Simulation summary

crystal  system  functional  remark  smallest-magnitude principal component of A(²⁷Al) [MHz]  principal ²⁷Al hyperfine coupling of second-largest magnitude [MHz]  aluminum-27 A-tensor principal value with the largest magnitude [MHz]
AlN (aluminium nitride)  nearest-neighbor Y_Al–Nᵢ pair, charge 0, spin 1/2, about Cs symmetry, nucleus: Al with 4 N at 1.90 to 1.92 Å, 2.96 Å from the atom with the most spin  DFT-HSE06  the isotropic part lacks core polarization  -1.61  -2.59  -3.29